First-principles data

crystal & system & method & remark & ΔE$_{TS}$ (vs. separated reactants) [eV] & activation barrier relative to the adsorbed state [eV] & shift of the transition-state energy by the inhibitor, inhibited less uninhibited surface, each at its best site [eV] & energy of the adsorbed products relative to the separated reactants [eV] \\
\hline
a-SiO$_2$ slab with 4.1 surface OH per nm² & reaction O-H* + Ru(chd)(CO)3 → O-Ru(CO)3(chd·H)* (Ru(chd)(CO)3 = tricarbonyl(1,3-cyclohexadiene)ruthenium) at a full inhibitor layer of trimethoxy(propyl)silane (bound by Si(nPr)(OMe)3 + H* → SiC5H13O2* + CH4O; 2.8 per nm²), less one molecule per cell,, simulation cell cross-section 1.45 nm² & r²SCAN+rVV10 & not checked against measurements; one patch of a glass that a learned potential made; the slab has a lower form & 0.89 & 1.60 & 0.97 & 0.54 \\